DFT results

MgAg6Bi (P-6m2), cadmium dopant on a silver site (site 2 of 2), 1/18 substitution by GGA-PBEsol → density of states within about 0.4 eV of the Fermi energy 0.326 states/eV per atom